First-principles data

Within ωB97X, a neutral O monovacancy (V_O) (site 4 of 4) in orthorhombic Ti2PbBaO6 [Amm2] (30-atom cell) (remark: doubtful) is found to have a computed largest energy gap near the Fermi level of 5.506 eV. Within DFT-PBEsol, Ir10CoAu [C2/m] is found to have a volume of 14.0 Å3/atom. orthorhombic YBiO3 [Pna21] was studied in MACE-MPA-0 (machine-learned potential), where its bulk modulus B equals 83 GPa. the monoclinic ZnCd2Te3 (100) surface [C2] (6.7 Å film) was studied in GAM, where its E_vac − E_CBM equals 3.65 eV. Within PET-OMat-S (machine-learned potential), Cu substituting for Rh in Rh2Pd [I4/mmm] (1 in 18) is found to have an energy of substitution of 0.11 eV. Within hybrid DFT (HSE06), orthorhombic In3RhIr2Ti2Zr [Amm2] is found to have a formation energy from the elements of -0.71 eV/atom. Within DFT (r2SCAN), C incorporated on the N sublattice (C_N) (site 1 of 6) in monoclinic ordered SnGe0.5Si1.5N4 [Cm] (1 in 16) is found to have a total magnetic moment per cell of 0.998 μ_B and a largest atomic spin magnetic moment of 0.295 μ_B. Within hybrid DFT (HSE06), monoclinic ordered Cd0.4Hg0.6S0.4Se0.6 [Cm] is found to have a computed E_gap of 0.64 eV. A neutral Sn-on-Ge antisite in SnGeTe2 [Fdd2] (32-atom cell, from the pure elements) was studied in DFT (r2SCAN), where its E_form equals -0.46 eV. fergusonite TaLuO4 [C2/c] was studied in AM05, where its computed largest energy gap near the Fermi level equals 4.046 eV and its computed highest occupied to lowest unoccupied eigenvalue gap equals 4.046 eV. When GeO2 (rutile, P42/mnm) is measured, the band gap is 4.68 eV. Within hybrid DFT (HSE06), GeO2 [Pnma] is found to have a computed Eg^dir of 5.105 eV. S incorporated on the I sublattice (S_I) (next to 4 K and 2 Na) in orthorhombic ordered K0.6Na0.4I [Immm] (1 in 15) was studied in hybrid DFT (HSE06), where its energy of substitution equals 2.59 eV. tetragonal CrWB2 [I41md] was studied in SevenNet-l3i5 (machine-learned potential), where its volume equals 9.5 Å3/atom. Within rMS-RPBEl, the neutral Sr self-interstitial (Sr_i) in orthorhombic CaSr2Ba3 [Cmmm] (24-atom cell) is found to have a density of states within about 0.4 eV of the Fermi energy of 1.488 states/eV per atom. Within DFT-PBEsol, the rhombohedral AlCoLa2O6 (11-20) surface [R-3] (8.0 Å film) is found to have an E_vac − E_CBM of 4.72 eV. A neutral O monovacancy (V_O) (site 2 of 2) in monoclinic GaNiLa2O6 [C2/m] (40-atom cell) was studied in HISS, where its computed largest energy gap near the Fermi level equals 1.747 eV, its computed highest occupied to lowest unoccupied eigenvalue gap equals 1.747 eV and its largest atomic spin magnetic moment equals 1.721 μ_B. Ag incorporated on the Sn sublattice (Ag_Sn) in rhombohedral SnSb2Te4 [R-3m] (1 in 4) was studied in optB86b-vdW (remark: doubtful: it includes the strain energy of another functional's geometry), where its energy of substitution equals 0.64 eV. Within DFT (r2SCAN), neutral antisite As on the Rh sublattice (As_Rh) in rhombohedral Rh3Ca2As [R-3m] (24-atom cell, from the pure elements) is found to have an E_form of -0.03 eV. Zr substituting for Pt in L12 CrPt3 [Pm-3m] (1 in 24) was studied in DFT-PBEsol, where its density of states within about 0.4 eV of the Fermi energy equals 0.991 states/eV per atom, its electron spin polarization in an energy window around EF equals 60.19 % and its largest atomic spin magnetic moment equals 2.799 μ_B. stannite CdCu2GeSe4 [I-42m] was studied in hybrid DFT (HSE06) (remark: doubtful: it includes the strain energy of another functional's geometry), where its formation energy from the elements equals -0.47 eV/atom. Neutral antisite Sr on the Ca sublattice (Sr_Ca) in cubic ordered Sr0.5Ca0.5Ga2 [F-43m] (48-atom cell) was studied in hybrid DFT (HSE06) (remark: doubtful), where its density of states within about 0.4 eV of the Fermi energy equals 0.460 states/eV per atom. the rhombohedral MgCN2 (10-10) surface [R-3m] (6.6 Å film) was studied in r2SCAN+rVV10, where its surface energy γ equals 1.72 J/m². the orthorhombic CuIr2Mg3 (100) surface [Cmmm] (8.6 Å film) was studied in DFT (r2SCAN), where its density of states within about 0.2 eV of the Fermi energy equals 0.404 states/eV per atom. the monoclinic ZrHf4C2N3 (110) surface [C2/m] (9.1 Å film) was studied in DFT (r2SCAN), where its average nearest-neighbour interatomic distance equals 2.143 angstrom, its slab thickness between the outermost nuclei equals 8.303 angstrom and its minimum interatomic distance equals 2.031 angstrom.